Calculated properties

r2SCAN+rVV10 run on GeGa2Te4 in No. 166 (remark: without LO-TO splitting) finished: maximum zone-center phonon frequency (no LO-TO splitting) = 189 cm⁻¹
AM05 run on Rb2Cu2HfS4 in No. 21 (remark: without LO-TO splitting) finished: maximum zone-center phonon frequency (no LO-TO splitting) = 388 cm⁻¹
r2SCAN+D3(BJ) run on SbSCl in No. 156 (remark: without LO-TO splitting) finished: maximum zone-center phonon frequency (no LO-TO splitting) = 293 cm⁻¹
PET-MAD-S 1.6 (machine-learned potential) run on NaMgAu2In2 in No. 164 (remark: without LO-TO splitting) finished: maximum zone-center phonon frequency (no LO-TO splitting) = 227 cm⁻¹
MACE-MPA-0+D3(BJ) (machine-learned potential) run on AlHfTaO6 in P42nm (remark: without LO-TO splitting) finished: maximum zone-center phonon frequency (no LO-TO splitting) = 825 cm⁻¹
DFT-r2SCAN run on wurtzite-derived Zn2SbN3 (remark: without LO-TO splitting) finished: maximum zone-center phonon frequency (no LO-TO splitting) = 708 cm⁻¹
CAM-B3LYP+SOC run on Na2HfTeO6 in No. 148 (remark: without LO-TO splitting) finished: maximum zone-center phonon frequency (no LO-TO splitting) = 894 cm⁻¹
DFT-PBEsol run on SrRh2Zn in No. 166 (remark: without LO-TO splitting) finished: maximum zone-center phonon frequency (no LO-TO splitting) = 245 cm⁻¹
DFT-r2SCAN run on Nb2OsNiSn2 in No. 122 (remark: without LO-TO splitting) finished: maximum zone-center phonon frequency (no LO-TO splitting) = 254 cm⁻¹
DFT-PBEsol run on FePd2Cu in No. 123, [001] axis strained by +1.5%, remaining dimensions unchanged (remark: without LO-TO splitting) finished: maximum zone-center phonon frequency (no LO-TO splitting) = 246 cm⁻¹
DFT-PBEsol run on In2AsBi in No. 122 (remark: without LO-TO splitting) finished: maximum zone-center phonon frequency (no LO-TO splitting) = 206 cm⁻¹
PET-MAD-S 1.6 (machine-learned potential) run on Ca2YZn3 in P4/mmm (remark: without LO-TO splitting) finished: maximum zone-center phonon frequency (no LO-TO splitting) = 175 cm⁻¹